crystal	symmetry	method	magnetic moment per atom [Bohr magnetons per atom]
TlGaO2(OH)2	P21/m	HSE06+D3	0.00
CuMoO₄	P4₂/m, no. 84	r2SCAN+U	0.00